Calculated properties

compound; symmetry; theory; result
Tl2CuHgBr5; Cmc21; r2SCAN+rVV10; cell volume per atom 29 Å3/atom
HfZr2Pd4Sb4; I-42m; r2SCAN+SOC; "valence-band spin-orbit splitting ΔSO 0.13 eV; energy separation of the spin-split valence bands 0.00 meV; α (VB spin splitting) 0.13 eV Å; conduction-band spin splitting 0.00 meV; CB spin-splitting coefficient α 0.14 eV Å"
In₂Pd; Fm3̄m; DFT (r2SCAN); "elastic modulus c11 124 GPa; elastic modulus c12 73.0 GPa; elastic modulus c44 29.2 GPa"
AuHf4N3; P63/mmc; DFT (r2SCAN); "dNN(Hf–N) 2.24 Å; dNN(Au–Hf) 2.90 Å"
NaSr2WO6; P21/c; DFT (r2SCAN); "saturation magnetization 0.084 T; spin polarization at EF -100 %"
BNiPt₂; Pnma; DFT (r2SCAN); "Ni-projected spin moment magnitude from a calculation with spin-orbit coupling 0.23 Bohr magnetons; net μ_spin (SOC) 0.26 μB per formula unit"
CdF₆Pa; Fm3̄m; DFT (r2SCAN); effective mass of electrons 2.50 m_e
GeV3O9; Cc; r2SCAN+U; "shear modulus of elasticity 32.3 GPa; tensile modulus 80.0 GPa; Poisson's ratio 0.24; calculated density 3.24 g cm⁻³; bulk modulus (K) 48.9 GPa; AU 0.89"